cubic AuGa$_{2}$ in Fm$\bar{3}$m, after r2SCAN structural relaxation by r2SCAN + SOC => mean Fermi velocity v$_{F}$ 12.1 ×10⁵ m/s
Li2LaTa2O7 in I4/mmm, r2SCAN structure by LAK => mean Fermi velocity v$_{F}$ 5.50 ×10⁵ m/s
half-Heusler ZrNiBi, after r2SCAN structural relaxation by r²SCAN => mean Fermi velocity v$_{F}$ 4.70 ×10⁵ m/s
La2C3 in I-43d, r2SCAN structure by HSE06 => mean Fermi velocity v$_{F}$ 2.12 ×10⁵ m/s
tetragonal YPd$_{2}$O$_{4}$ in I4$_{1}$/a, after r2SCAN structural relaxation by r²SCAN => mean Fermi velocity v$_{F}$ 4.18 ×10⁵ m/s
cubic Pd$_{3}$In in Pm$\bar{3}$m, after r2SCAN structural relaxation by LAK => mean Fermi velocity v$_{F}$ 6.48 ×10⁵ m/s
tetragonal KCu$_{4}$Se$_{3}$ in P4/mmm, after r2SCAN structural relaxation by HSE06 => mean Fermi velocity v$_{F}$ 4.50 ×10⁵ m/s
TaNi2Te3 in P21/m, r2SCAN structure, axes b < a < c by HSE06 (remark: without dispersion, so weakly bound layers or chains may lie too far apart) => mean Fermi velocity v$_{F}$ 4.58 ×10⁵ m/s
rock-salt yttrium antimonide in Fm$\bar{3}$m, after r2SCAN structural relaxation by PBEsol (remark: without dispersion, so weakly bound layers or chains may lie too far apart) => mean Fermi velocity v$_{F}$ 7.21 ×10⁵ m/s
orthorhombic SrPdIn$_{4}$ in Cmcm, relaxed using the r2SCAN functional, a the shortest axis and b the longest by r²SCAN => mean Fermi velocity v$_{F}$ 8.70 ×10⁵ m/s
tetragonal RhSn$_{2}$ in I4/mcm, after r2SCAN structural relaxation by r²SCAN => mean Fermi velocity v$_{F}$ 7.89 ×10⁵ m/s
Re7B3 in P63mc, r2SCAN structure by PBEsol => mean Fermi velocity v$_{F}$ 3.09 ×10⁵ m/s